| crystal | symmetry | method | volume [Å³/atom] |
|---|---|---|---|
| LaYRu4Si4 | Cmmm | r²SCAN | 17 |